## tetragonal Tl₄InBr₅ (1 0 0) surface [I4/m], 15.5 Å film
HSE06 results
surface energy per unit area: 0.08 J m⁻²

## CaSn₄Se₆, slab cut parallel to the (100) plane, about 9 Å thick (on the ordered crystal's own axes)
r²SCAN results
density of states N(E) averaged over approximately EF ± 0.2 eV: 0.350 states/eV per atom

## monoclinic Hg₅SSeTe₃ [Cm], neutral sulfur-on-tellurium antisite (site 2 of 3), 30-atom cell, from the pure elements
vdW-DF-C09 results
remark: doubtful: it includes the strain energy of another functional's geometry
formation energy E_f: -0.43 eV

## RuNi2Al3 [P4/mmm]
PBEsol results
formation energy from the elements: -0.68 eV atom⁻¹

## ordered Mg₀.₂Cd₀.₈O, slab cut parallel to the (001) plane, about 9 Å thick, with Zn for the outermost Cd
HSE06 results
calculated lowest direct bandgap: 2.185 eV

## plumboselite (Pb3SeO5) [Cmc21], sheet, 1 layer
HSE06 results
remark: doubtful: it includes the strain energy of another functional's geometry
formation energy from the elements: -0.98 eV atom⁻¹

## MnFe4PdNi4 [P4mm], Pt substituting for Fe (site 2 of 4), 25% Pt
PBEsol+DMFT results
largest local d moment surviving at long times in the paramagnet: 3.466 μB
largest unscreened (instantaneous) d-shell local moment: 3.635 μB

## cubic WCr₄Ga [F4̄3m]
MS2 results
density of states N(E) averaged over approximately EF ± 0.4 eV: 0.582 states/eV per atom

## Sc3Au2Cu [P4/mmm], (101) surface, 6.3 Å film
PBEsol results
density of states N(E) averaged over approximately EF ± 0.2 eV: 0.952 states/eV per atom

## cubic Cs₂LiFeCl₆ [Fm3̄m]
MS-PBEl results
remark: not the ground state; doubtful
directionally averaged hole effective mass (harmonic mean): 1.287 m0

## TaW2Mo8 [C2/m]
LDA results
calculated band-gap energy: 0.00 eV

## monoclinic Cu₂SiTe₃ [Cc]
PBEsol results
calculated band-gap energy: 0.17 eV

## MnIr2Ni6 [P-1]
HSE06 results
remark: not the ground state
density of states N(E) averaged over approximately EF ± 0.2 eV: 0.359 states/eV per atom
degree of spin polarisation around EF: -19.27 %
max. atomic spin moment ms: 3.951 μB

## hexagonal ZrIrSn [P6̄2c]
SCAN+rVV10 results
density of states N(E) averaged over approximately EF ± 0.4 eV: 0.335 states/eV per atom

## tetragonal Ba₂TaS₂Se₂ [I4/mmm]
OFR2 results
remark: doubtful: it includes the strain energy of another functional's geometry
formation energy from the elements: -1.76 eV atom⁻¹

## Ta₅Nb₂Ni₆, slab cut parallel to the (101̄1) plane, about 8 Å thick (on the ordered crystal's own axes), with Ti for the outermost Nb
r²SCAN results
density of states N(E) averaged over approximately EF ± 0.2 eV: 1.044 states/eV per atom
degree of spin polarisation around EF: 2.34 %
max. atomic spin moment ms: 1.059 μB